MnO4Ti(010) [#14] (2 O termination above MnTi, from the bulk band edges) was studied in r2SCAN+U, where its electron affinity equals 6.37 eV.
Within r2SCAN with HSE06 band edges, Ti on the Ge site (TiGe) in GeO4Ti [#65] is found to have a unpaired electrons (charge +1) of 1 and a unpaired electrons (charge 0) of 0.00.
Rb vacancy in Rb2TbYO4 [P-3m1] (in the growth that favours it most) was studied in r2SCAN with HSE06 band edges (remark: further charges may be stable), where its formation energy with Fermi level in mid gap equals -0.25 eV.
The F-H pair (F_i–H_i) in diamond-cubic Ge was studied in r2SCAN, where its binding energy (positive if they attract) (F_i(-1) + H_i(+1) → F_i–H_i(0)) equals 0.84 eV.
Within r2SCAN with HSE06 band edges, V on Ta's site in Ta2O3(TeO3)2 [P21/c] (site 4e at 0.37 0.0 0.6, in the growth that favours it most) (remark: further charges may be stable) is found to have a formation energy with Fermi level at valence band top (charge -3) of 11.41 eV and a formation energy with Fermi level at valence band top (charge -4) of 15.66 eV.
Within HSE06, the Li-Mn pair (LiGa–MnGa) in wurtzite GaN [#186] is found to have a binding energy (positive if they attract) (Fermi level at the valence band's top) of 0.76 eV, a binding energy (positive if they attract) (Fermi level at mid-gap) of 0.61 eV, a binding energy (positive if they attract) (Fermi level at the conduction band's bottom) of -0.95 eV and a binding energy (positive if they attract) (between neutral defects) of 1.69 eV.
The C-Lu pair (CO–LuHf) in monoclinic HfO2 [#14] was studied in PBE0, where its metastable transition level above valence band (0/-1) equals 3.86 eV, its metastable transition level above valence band (-1/-2) equals 3.82 eV and its metastable transition level above valence band (-2/-3) equals 3.81 eV.
Within r2SCAN with HSE06 band edges, Eu on Mg's site in Mg2V2O7 [P-1] (site 2i at 0.07 0.29 0.58) is found to have a zero phonon line (hole capture at charge 0) of 2.79 eV, a relaxation energy (hole capture at charge 0) of 0.51 eV, a mean phonon energy (hole capture at charge 0) of 82 meV, a lower bound on the Huang Rhys factor (hole capture at charge 0) of 6.2, a classical barrier to nonradiative capture (hole capture at charge 0) of 2.58 eV and an emission peak if radiative (hole capture at charge 0) of 2.28 eV.
Within r2SCAN with HSE06 band edges, Zr on La's site in La2WO6 [Pmn21] (site 2a at 0 0.04 0) (remark: further charges may be stable) is found to have a transition level above valence band (+1/0) of 3.43 eV and a transition level below conduction band (+1/0) of 0.91 eV.
Within r2SCAN, molybdenum dissolved at low concentration in orthorhombic GePd (remark: it replaces Pd) is found to have a heat of solution at saturation of 0.65 eV and a change of volume of 0.2 Å³ per solute atom.
Within r2SCAN+rVV10, F2NP(010) [#36] (2 F termination above P, from the bulk band edges) is found to have an ionization energy of 7.96 eV.
Within r2SCAN with HSE06 band edges, Cd at the Li position (CdLi) in rock-salt HLi (remark: further charges may be stable) is found to have a unpaired electrons (charge +1) of 0.00 and a unpaired electrons (charge 0) of 1.
Within HSE06, Al at the Zn position (AlZn) in ordered ZnTe0.125Se0.875 [#216] (Wyck. 16e, frac. coords [0.13, 0.13, 0.13]) is found to have a transition level above valence band (+1/0) of 2.05 eV and a transition level below conduction band (+1/0) of 0.02 eV.
ordered ScPt2Ga0.5Al0.5(10-10) [#164] (a half layer of GaAl termination above ScPt2) was studied in r2SCAN, where its mean surface energy equals 1.67 J/m² and its mean tensile surface stress averaged over directions equals 0.7 N/m.
A neutral Nb vacancy in Ba2InNbO6 [Fm-3m] (Nb-rich) was studied in r2SCAN, where its unrelaxed formation energy equals 19.30 eV and its change of net moment equals 1 μB.
Within HSE06, Li at the Sr position (LiSr) in B6HfO18Sr7 [#148] (18f site, fractional coordinates 0.04, 0.46, 0.32) (remark: further charges may be stable) is found to have a transition level above valence band (0/-1) of 0.95 eV and a transition level below conduction band (0/-1) of 5.17 eV.